As2Se3 in non-crystalline form, one H2O molecule, static, min.-energy site, 1 cell, d(center–nearest atom) = 2.77 Å in pristine glass, min. contact d(H···Se) = 2.38 Å
functional: r²SCAN+rVV10
remark: a learned potential made the glass
net charge of the molecule from Bader analysis: -0.03 e
maximum intramolecular bond distance: 0.980 Å
max. atomic displ. (host atoms): 0.38 Å
deformation energy of the glass: 0.07 eV

borosilicate glass with four B to 15 Si (modelled as Si30B8O72), one HF molecule, at one cell's bottleneck, in a ring of 6 Si, 2 B and 8 O atoms, centred 2.03 Å from the nearest atom of the undisturbed glass, closest contact H to O 1.54 Å, at the transition state
functional: r²SCAN+rVV10
remark: the glass is a bond-switching model
net charge of the molecule from Bader analysis: -0.05 e
intramolecular bond length: 0.958 Å
max. atomic displ. (host atoms): 0.43 Å
deformation energy of the glass: 0.36 eV